Si<sub>3</sub>Ge:Sb (P-4m2, [Sb] = 1.9×10²⁰ cm⁻³, 1.56% of Ge sites), ordered alloy, periodic dopants in charge state q = 0, undoped lattice parameters from r2SCAN, w/o SOC / r2SCAN (remark: not checked against measurements) / Fermi level above the conduction band edge (undoped host with as many electrons in rigid bands) 0.226 eV / density of states at the Fermi level (undoped host with as many electrons in rigid bands) 2.1e+21 per eV per cm³
Rh(C<sub>2</sub>H<sub>4</sub>)<sub>2</sub> on Al/Rh-terminated RhAl(110) with 4.0 preadsorbed Al(CH<sub>3</sub>) per nm², slab area 1.01 × 10⁻¹⁴ cm² per cell / rev-vdW-DF2 (remark: this method missed its lab check on clean surfaces; an adsorbed state may be short-lived) / formation energy (against Rh(s), CH4(g) and H2(g)) 3.17 eV / change in adsorption energy from the clean surface (positive if weaker) -0.06 eV
low-density a-InGaZnO<sub>4</sub> (ρ = 4.75 g/cm³), O atom (bonded to 2 In and 2 Zn; 2.73 Å from the defect) at an O vacancy holding two H (charge 0; as two H on metals; the missing O was bonded to 1 In and 3 Zn; nearest metals Zn at 1.8 Å, In at 1.9 Å, Zn at 2.0 Å, Zn at 3.2 Å and Zn at 3.2 Å) / r2SCAN (remark: such values missed their lab check; a learned potential made the glass; includes a lasting rearrangement of the glass) / quadrupole coupling C_Q of ¹⁷O -1.99 MHz / field-gradient asymmetry η 0.74
Ti<sub>2</sub>AlC in P6<sub>3</sub>/mmc, Cl<sub>i</sub>, most stable position, Cl coordination: 2 Ti + 3 Al / r2SCAN / Bader charge of Cl -1.28 e / Bader volume of Cl 19.8 Å³
pristine Ta-terminated θ-TaN (0001) surface, ordered monolayer of the carboxylic acid C9H18O2 (R-COOH → RCOO* + ½ H2, R = octyl), molecular coverage 5.38 nm⁻², 2 per periodic cell / r²SCAN+rVV10 on rev-vdW-DF2 geometries (remark: not checked against measurements; the uncoated surface has a lower, rebuilt form; a carboxylate has bent over, and binds through its carbon too) / reaction energy per molecule (from the uncoated surface and the gas, negative if favourable) -3.51 eV
ZnO (zinc oxide) in P6<sub>3</sub>mc, B4 phase, fixed isotropic pressure 8 GPa, tensile axis [2-1-10], all other stresses relaxed, hydrostatic state as the reference for stress and strain / RPBE / true tensile stress (at 15% tensile strain) 12.2 GPa / true tensile stress (at 16.2% tensile strain) 12.4 GPa / true tensile stress (at 17.5% tensile strain) 12.2 GPa
wurtzite beryllium oxide in P6<sub>3</sub>mc, H<sub>i</sub>, μ<sub>tot</sub>(q = +1) = 0 μB, μ<sub>tot</sub>(q = 0) = 1 μB, q = 0 in a metastable atomic configuration / HSE06 (remark: one charge is never the lowest (negative U); such barriers missed their lab check, and real ones can be far lower) / classical capture barrier from the configuration-coordinate curves (hole capture at charge 0) 1.44 eV
the reaction Al(CH3)3* → Al(CH3)2* + CH3* on Al/Sc-terminated Al3Sc(111) precovered with 2.5 (MeCp) per nm², 2.03 nm² cell / rev-vdW-DF2 (remark: this method missed its lab check on clean surfaces' barriers; the surface itself rearranges; the layer rearranges into a higher form than its reference, and a lower one may exist; may include a further rebuilding of the surface; it binds differently on the clean surface; the clean surface's cell may differ in width) / energy of the transition state less that on the clean surface, both relative to the gas 0.69 eV
Ge(100)-(2×1):H with one H per dimer atom, etch step (*Ge)2GeCl2 → the surface without it + GeCl2(g) (GeCl2 leaving; once the site has reacted with 1 HCl), simulation box with 1.28 nm² in-plane area / transition-state theory on HSE06-D3(BJ)//r²SCAN+rVV10 (remark: r2SCAN+rVV10 missed its lab check on barriers; the products lie above the transition state; the saddle may be that of another motion) / log10 of the rate constant of crossing the barrier in s⁻¹ (25 °C) -21.4 / log10 of the rate constant of crossing the barrier in s⁻¹ (250 °C) -5.9 / log10 of the rate constant of crossing the barrier in s⁻¹ (600 °C) 2.4
transition state of the gas-phase silylation Ti(N(CH3)2)2Cl2 + Si2H6 → Ti(N(CH3)2)2(SiH3)Cl + SiH3Cl, singlet reaction channel / ωB97X-D3(BJ) / Si-Cl distance (forming bond) 2.28 Å / Si-Cl Mayer bond order (forming bond) 0.67
H/Si<sub>0.5</sub>Ge<sub>0.5</sub>(100)-(2×1) at a coverage of one H on each dimer atom, etch step (*Ge)GeH3 + *Ge-H → *Ge + *Ge + GeH4(g) (GeH4 leaving, with a neighbour's H; once the site has reacted with 2 H2), simulation box with 1.22 nm² in-plane area / r²SCAN+rVV10 (remark: this method missed its lab check on barriers; one random arrangement of the alloy) / activation barrier 1.66 eV
N on O's site near the interface of amorphous Al2O3 on amorphous InGaZn4O7, 2.2 Å into the amorphous InGaZn4O7 from interface 1, at a site bonded to 4 Zn / r2SCAN (remark: one site in one model; the glass itself may hold the carrier; the same calculation in HSE06 missed its lab check) / transition level above valence band of amorphous InGaZn4O7 (0/-1) 1.02 eV
a-SiOₓ with x = 1.75 and one extra Rh atom, E<sub>F</sub> = E<sub>CBM</sub> − E<sub>g</sub>/2 / DD-PBE0 on r²SCAN geometries (remark: not checked against measurements; the glass is a bond-switching model) / most stable charge state 0.00 e
Pd_1 on Rh(111) / transition-state theory on r²SCAN+rVV10 with PBEsol's prefactor (remark: this method missed its lab check on barriers; the slab's magnetism may be an artefact; only a scale, as the barrier is under 3 kT) / rate per path of hopping in the easiest direction (250 °C) 8.8e+10 s⁻¹ / rate per path of hopping in the easiest direction (400 °C) 1.7e+11 s⁻¹
S vacancy complexed with NH near the amorphous Al<sub>2</sub>O<sub>3</sub>/monolayer MoS<sub>2</sub> interface, 1.5 Å inside the MoS<sub>2</sub> monolayer, measured from interface 1 / r²SCAN+rVV10 (remark: one site in one model; shallow levels aren't counted; the passivant doesn't stay bonded at the defect) / stable charge with the Fermi level at the VBM of monolayer MoS2 2 e / stable charge with the Fermi level at the CBM of monolayer MoS2 0.00 e
non-crystalline In-Zn oxide of metal composition In:Zn = 5:1, O atom (bonded to 4 In; 3.71 Å from the defect) at an O vacancy (charge 0; the missing O was bonded to 2 In and 1 Zn; nearest metals In at 1.2 Å, In at 2.1 Å, Zn at 2.2 Å, Zn at 3.1 Å and In at 3.4 Å) / r2SCAN (remark: not checked against measurements; a learned potential made the glass; with the core hole its sign may differ) / initial-state O 1s binding-energy shift (relative to its element's mean in the defect-free film) -0.25 eV / initial-state O 1s binding-energy shift (relative to the same atom without the defect) 0.09 eV
hexagonal lanthanum oxide in P-3m1, Co<sub>La</sub>, charge +3, spin 5/2, about Cs symmetry, nucleus: La with 7 O at 2.35 to 2.69 Å, 3.97 Å from the atom with the most spin, mean of 2 alike / DD-PBE0 on HSE06 geometries (remark: a lower, rearranged state exists) / net spin on the atom (in its Voronoi cell) 0.004 electrons
rutile cell of 16 TiO<sub>2</sub> formula units in which 2 In and 1 Mo occupy Ti sites, lowest in energy of the configurations sampled, zero-stress P1 structure, undistorted rutile axes a ≤ b, monodomain at 0 K with strain held fixed / LDA (remark: the same calculation in r2SCAN+rVV10 missed its lab check; the rutile cell can't hold a distortion that may lower it; undoped rutile TiO2 comes out much too soft) / permittivity between fields of ±1 MV/cm (along c) 189 / polarization induced by 1 MV/cm (along c, in the stiffer sense) 15.90 μC/cm² / energy density stored at 1 MV/cm (along c, in the stiffer sense) 7.79 J/cm³ / polarization induced by 1 MV/cm (along c, in the softer sense) 17.37 μC/cm² / energy density stored at 1 MV/cm (along c, in the softer sense) 8.66 J/cm³
rutile tin dioxide, (Zn<sub>Sn</sub>–Ta<sub>Sn</sub>) defect complex, charge +1, spin 1, about C1 symmetry, nucleus: Sn with 6 O at 2.02 to 2.19 Å, 4.93 Å from the atom with the most spin / PBEsol on HSE06 geometries (remark: not a gapped ground state in this method; the isotropic part lacks core polarization) / isotropic ¹¹⁹Sn hyperfine coupling a 97.6 MHz / axial ¹¹⁹Sn hyperfine coupling b (A∥ = a + 2b) 1.64 MHz
GaP (gallium phosphide), W<sub>Ga</sub>, charge +1, spin 1, about Td symmetry, nucleus: Ga with 4 P at 2.36 to 2.37 Å, 7.71 Å from the atom with the most spin, mean of 12 alike / r²SCAN on HSE06 geometries / net spin on the atom (in its Voronoi cell) 0.002 electrons
Si(100)-(2×1):H with one H bonded to each Si of every dimer, band of the Si-H stretch of SiH bonded to three Si (the lower in wavenumber of 2 such; one mode per cell) at the reacting site after the step Si-H* + Hf(NEt2)4 → Si-Hf(NEt2)3* + HNEt2, computational cell 1.2 nm² in area / rev-vdW-DF2 (remark: the product may have lower forms) / harmonic wavenumber 2060 cm-1
CH<sub>3</sub>O* → CH<sub>3</sub>* + O* on the Mo/Si-terminated (110) surface of tetragonal MoSi<sub>2</sub> / RPBE//rev-vdW-DF2 / activation barrier from the adsorbed reactant 1.42 eV
monoclinic ZrO2 in P21/c, La on Zr's site next to a vacancy of O, in its lowest form at each charge / DD-r²SCAN (remark: not checked against measurements) / relaxation volume (charge -1, Fermi level at the valence band top) 10.0 Å³ / relaxation volume (charge -1, Fermi level at the conduction band bottom) 9.7 Å³ / slope of the formation energy with tensile biaxial strain in the (001) plane (charge -1, Fermi level at the valence band top) -190 meV/% / slope of the formation energy with tensile strain under uniaxial stress along [100] (charge -1, Fermi level at the valence band top) -82 meV/%
alpha-quartz germanium dioxide, (Hf<sub>Ge</sub>–Hf<sub>Ge</sub>) defect complex, charge +1, spin 1/2, about C1 symmetry, nucleus: O with 2 Hf at 2.09 to 2.13 Å, with the most spin / HSE06 (remark: a lower, rearranged state exists) / net p spin on the atom (in its PAW sphere) 0.681 electrons
Ga<sub>2</sub>O<sub>3</sub> (amorphous), O atom (bonded to 3 Ga; 3.38 Å from the defect) at an O vacancy holding one H (charge -1; as H on metal; the missing O was bonded to 3 Ga; nearest metals Ga at 1.7 Å, Ga at 1.7 Å, Ga at 2.0 Å, Ga at 3.3 Å and Ga at 3.3 Å) / r2SCAN (remark: such values missed their lab check; a learned potential made the glass; metals trap two of the electrons) / quadrupole coupling C_Q of ¹⁷O 6.25 MHz / field-gradient asymmetry η 0.15
Ru (ruthenium) in P6<sub>3</sub>/mmc, ordered alloy with Ge on 1 of 16 Ru sites, cell formula Ru<sub>15</sub>Ge, SG P-6m2, charge 0, tensile axis [0001], other σ<sub>ij</sub> = 0 / r2SCAN (remark: run without spin, though a magnetic state lies lower at the highest stress) / volume change (at 11.2% tensile strain) 6.3 % / volume change (at 12.5% tensile strain) 7.1 % / volume change (at 15% tensile strain) 8.4 %
α-cristobalite SiO2(101) with 4.9 single silanols per nm², reaction O-SiH(NMe2)2* + NH3 → O-Si(NH2)(NMe2)2* + H2 (co-reactant's ligand exchange; following O-H* + SiH(NMe2)3 → O-SiH(NMe2)2* + HNMe2; the grafted Si is bonded to one O of the surface), 1.63 nm² cell / RPBE//r²SCAN+rVV10 (remark: r2SCAN+rVV10 missed its lab check on barriers; a higher saddle may lie on the way) / activation barrier (from the adsorbed state) 1.81 eV / transition-state energy (relative to the separated reactants) 1.48 eV / reverse barrier (from the adsorbed products) 1.06 eV
(001)-oriented polar orthorhombic ZrO<sub>2</sub> (space group Pca2_1) between short-circuited (110)-oriented molybdenum electrodes, 8 cation planes thick, bcc Mo strained to fit the film, abrupt single-domain model, polarization counted from cubic fluorite, with 1 O removed for each outermost cation at its top interface, polarized toward the top interface, at the interface that the polarization points away from / r²SCAN+rVV10 (remark: not checked against measurements) / distance from the film's outermost cations to the electrode's first plane 2.75 Å / buckling of the electrode's first plane 0.29 Å / Bader charge of the nearer half of the electrode 2.87 e/nm² / mean Bader charge of the film's outermost O -1.25 e / greatest height of the film's O beyond its outermost cations 1.47 Å
amorphous In-Ga-Zn oxide (In:Ga:Zn = 2:3:1), In atom (neighbours O at 2.03, 2.08, 2.09 and 2.20 Å; nearest metal Zn at 3.10 Å; 2.44 Å from the defect) at an O vacancy (charge +2; the missing O was bonded to 1 In, 1 Ga and 1 Zn; nearest metals Zn at 2.3 Å, In at 2.4 Å, Ga at 2.6 Å, In at 3.0 Å and In at 3.2 Å) / HSE06 on r²SCAN geometries (remark: such values missed their lab check, which had only other elements; a learned potential made the glass; includes a lasting rearrangement of the glass) / quadrupole coupling C_Q of ¹¹⁵In 700 MHz / field-gradient asymmetry η 0.28
arsenic substituting for Si at the coincidence-matched interface of Si-terminated CoSi<sub>2</sub>(111) and bcc Ta(110), solute coverage 1 atom per 1.22 nm², 5:8 coincidence cell, 24.7° rotation, Ta strained 0.5% and -1.5% / RPBE (remark: not checked against measurements; an idealized interface, with no sites tried inside the Ta) / segregation energy from a substitutional site in bulk CoSi2 (negative if bound) (most stable site) -0.31 eV
an intermediate of the gas-phase ligand exchange MoOF4 + Al(N(CH3)2)3 → MoO(N(CH3)2)F3 + Al(N(CH3)2)2F, singlet, with both the old and the new bonds / ωB97X-D3(BJ) / Mo-F distance (bond that the reaction breaks) 2.23 Å / Mo-F Mayer bond order (bond that the reaction breaks) 0.32 / Al-N distance (bond that the reaction breaks) 2.01 Å / Al-N Mayer bond order (bond that the reaction breaks) 0.51 / Mo-N distance (bond that the reaction forms) 2.12 Å / Mo-N Mayer bond order (bond that the reaction forms) 0.72
atomic gold adsorbed on suspended monolayer 2H-WSe<sub>2</sub> subjected to 2% equibiaxial tension / HSE06 (remark: not checked against measurements) / binding energy of the free neutral atom to the sheet (positive if bound) 0.42 eV